Calculated properties

With MACE-MPA-0 (machine-learned potential), we obtain for the (100) Al<sub>5</sub>As<sub>2</sub>Sb<sub>3</sub> surface in No. 119 (d<sub>slab</sub> = 4.2 Å) a surface energy γ of 0.47 J/m^2. With DFT (PBE), we obtain for the (110) B2 CoFe surface in No. 221 (d<sub>slab</sub> = 10.0 Å) a surface energy γ of 2.28 J/m^2. With PET-MAD-S 1.6 (machine-learned potential), we obtain for the (11-20) AlCTaTi surface in No. 186 (d<sub>slab</sub> = 4.6 Å) a surface energy γ of 2.83 J/m^2. Calculations on the (100) Ge<sub>2</sub>Ni<sub>2</sub>Sr surface in No. 139 (d<sub>slab</sub> = 12.4 Å) with DFT-LDA (remark: doubtful: it includes the strain energy of another functional's geometry) yield a surface energy γ of 1.30 J/m^2. With SevenNet-l3i5 (machine-learned potential), we obtain for the (010) AsNb<sub>6</sub>P<sub>5</sub> surface in No. 44 (d<sub>slab</sub> = 10.0 Å) a surface energy γ of 2.43 J/m^2. With DFT (PBE), we obtain for the (110) GeNiSi surface in No. 216 (d<sub>slab</sub> = 9.8 Å) a surface energy γ of 0.92 J/m^2. With PET-MAD-S 1.6 (machine-learned potential), we obtain for the (010) CGeSi<sub>4</sub> surface in No. 8 (d<sub>slab</sub> = 7.2 Å) a surface energy γ of 1.40 J/m^2. With DFT (PBE), we obtain for the (11-20) AgAl<sub>6</sub> surface in No. 148 (d<sub>slab</sub> = 7.5 Å) (remark: doubtful: it includes the strain energy of another functional's geometry) a surface energy γ of 0.90 J/m^2. Measurements on O2Ti (rutile, P42/mnm) find a mean surface energy of 2.2 J/m² (calorimetry). With SevenNet-l3i5+D3(BJ) (machine-learned potential), we obtain for a (001) slab of rutile (O<sub>2</sub>Ti) (d<sub>slab</sub> = 8.9 Å) a surface energy γ of 1.46 J/m^2. Calculations on the (010) AuCu<sub>2</sub>Sn surface in No. 63 (d<sub>slab</sub> = 9.6 Å) with DFT (PBEsol) yield a surface energy γ of 0.91 J/m^2. Calculations on the (010) FeHfSi surface in No. 62 (d<sub>slab</sub> = 7.9 Å) with DFT (r2SCAN) (remark: doubtful: it includes the strain energy of another functional's geometry) yield a surface energy γ of 2.85 J/m^2. Calculations on the (010) surface of CdZnSe2 in Cm (10.3 Å film) with SevenNet-0 (machine-learned potential) yield a surface energy γ of 0.25 J/m^2. Calculations on the (10-11) CuMn<sub>4</sub> surface in No. 166 (d<sub>slab</sub> = 6.4 Å) with DFT (PBEsol) (remark: doubtful) yield a surface energy γ of 3.26 J/m^2. With PET-OMAD-S+D3(BJ) (machine-learned potential), we obtain for the (11-20) 2H-AlP surface (d<sub>slab</sub> = 3.9 Å) a surface energy γ of 1.08 J/m^2. In the lab, MgO (Fm-3m) shows a mean surface energy of 1 J/m² (298 K, in vacuum). Calculations on the (110) surface of MgO in Fm-3m (10.5 Å film) with DFT (PBE) yield a surface energy γ of 2.17 J/m^2. Calculations on the (001) surface of NaMgF3 in Pnma (8.0 Å film) with DFT (PBEsol) yield a surface energy γ of 0.67 J/m^2. Calculations on the (111) surface of L12 Cu3Au in Pm-3m (4.3 Å film) with EAM (force field) yield a surface energy γ of 1.32 J/m^2. With DFT (PBEsol), we obtain for the (110) InPb<sub>4</sub>Te<sub>5</sub> surface in No. 139 (d<sub>slab</sub> = 6.4 Å) a surface energy γ of 0.19 J/m^2. With PET-MAD-S 1.6 (machine-learned potential), we obtain for the (100) MoSi<sub>4</sub>W surface in No. 129 (d<sub>slab</sub> = 4.8 Å) a surface energy γ of 2.78 J/m^2. Calculations on the (100) MoP<sub>2</sub> surface in No. 12 (d<sub>slab</sub> = 11.1 Å) with DFT (PBE) (remark: doubtful: it includes the strain energy of another functional's geometry) yield a surface energy γ of 1.52 J/m^2. In the lab, CaO (Fm-3m) shows a mean surface energy of 1.31 J/m² (heat of solution). Calculations on the (001) B1 CaO surface (d<sub>slab</sub> = 14.5 Å) with DFT-LDA yield a surface energy γ of 0.89 J/m^2. With DFT (r2SCAN), we obtain for the (100) Ge<sub>2</sub>Sn<sub>3</sub> surface in No. 127 (d<sub>slab</sub> = 4.0 Å) a surface energy γ of 0.35 J/m^2. With PET-OMat-S (machine-learned potential), we obtain for the (111) fluorite-type H<sub>2</sub>Lu surface in No. 225 (d<sub>slab</sub> = 11.6 Å) a surface energy γ of 0.87 J/m^2. Calculations on the (010) Si<sub>4</sub>TiZr surface in No. 38 (d<sub>slab</sub> = 7.2 Å) with DFT (PBE) (remark: doubtful: it includes the strain energy of another functional's geometry) yield a surface energy γ of 1.87 J/m^2. Calculations on the (11-20) surface of Be2YNbSi2 in P-3m1 (5.6 Å film) with DFT (r2SCAN) yield a surface energy γ of 1.81 J/m^2. With DFT (PBEsol), we obtain for the (010) orthorhombic Cu<sub>2</sub>GeSe<sub>3</sub> surface (d<sub>slab</sub> = 5.9 Å) (remark: doubtful: it includes the strain energy of another functional's geometry) a surface energy γ of 0.35 J/m^2. Calculations on the (100) surface of CoPtSi2 in Pmn21 (10.3 Å film) with DFT (PBEsol) yield a surface energy γ of 2.19 J/m^2. Calculations on the (11-20) surface of HfZrN2 in P-6m2 (9.4 Å film) with revPBE (remark: doubtful: it includes the strain energy of another functional's geometry) yield a surface energy γ of 2.50 J/m^2. With DFT-LDA, we obtain for the (001) BiCdClS<sub>2</sub> surface in No. 62 (d<sub>slab</sub> = 12.5 Å) a surface energy γ of 0.58 J/m^2. With MACE-MPA-0+D3(BJ) (machine-learned potential), we obtain for the (110) full-Heusler AlFe<sub>2</sub>Nb surface (d<sub>slab</sub> = 4.2 Å) a surface energy γ of 2.78 J/m^2. Calculations on the (010) Cd<sub>2</sub>MgS<sub>4</sub>Zn surface in No. 8 (d<sub>slab</sub> = 4.0 Å) with PET-OMAD-S+D3(BJ) (machine-learned potential) yield a surface energy γ of 0.60 J/m^2. With PBE+D3(BJ), we obtain for the (010) Al<sub>3</sub>As<sub>3</sub>GaSb surface in No. 8 (d<sub>slab</sub> = 8.1 Å) (remark: doubtful: it includes the strain energy of another functional's geometry) a surface energy γ of 0.87 J/m^2.